Computed values

Within GGA-PBEsol, Zn substituting for Si (next to 6 Ca and 3 Sr) in SrCaSi [P31m] (1 in 9) is found to have a lattice constant a of 8.016 Å, a lattice constant c of 4.800 Å, a mean distance from the doped site to its 9 nearest neighbours of 3.245 Å and a change in volume per atom of 1.045 %.

A neutral Pt_i center in Ca3Pt2Ge3 [P2_1/m] (periodic cell with 32 atoms) was studied in GGA-PBEsol, where its density of states within about 0.4 eV of the Fermi level equals 0.482 states/eV per atom.

the Y2Pd6B (0001) surface [R-3m] (18.5 Å slab) was studied in vdW-DF3-opt2, where its density of states within about 0.2 eV of the Fermi level equals 0.476 states/eV per atom.

Within r²SCAN, Sc2Cu2Sn [Cmmm] is found to have a density of states within about 0.2 eV of the Fermi level of 0.726 states/eV per atom.

A Bi_Sb center in RhZnSb [F-43m] (1 of 8 replaced) was studied in r²SCAN, where its density of states within about 0.4 eV of the Fermi level equals 0.520 states/eV per atom.

Within rev-vdW-DF2, ε-MoO3 (remark: doubtful) is found to have a hole mass (harmonic mean over directions) of 1.743 m_e.

Within r²SCAN, Mg substituting for In in LaCuIn [P31m] (1 in 9) is found to have a density of states within about 0.4 eV of the Fermi level of 0.635 states/eV per atom.

the Ca3PdCu (010) surface [P2_1/m] (8.3 Å slab) was studied in HSE, where its density of states within about 0.2 eV of the Fermi level equals 0.465 states/eV per atom.

A Lu_Pd center in L12 PdCu3 (1 of 8 replaced) was studied in HSE, where its substitution energy equals 0.7 eV.

Within HISS, a Si_As center in Hf4C2AsS [P-6m2] (1 of 4 replaced) is found to have a density of states within about 0.4 eV of the Fermi level of 0.263 states/eV per atom.

A neutral Ge vacancy (next to 3 Mo, 5 Si and 2 W) in WMo2Ge3Si3 [Cm] (27-atom cell) was studied in MS1, where its density of states within about 0.4 eV of the Fermi level equals 0.380 states/eV per atom.

A neutral Sn vacancy in UNi2Sn [Fm-3m] (32-atom cell, from the pure elements) was studied in HSE (remark: doubtful: it includes the strain energy of another functional's geometry), where its defect formation energy equals -3.2 eV.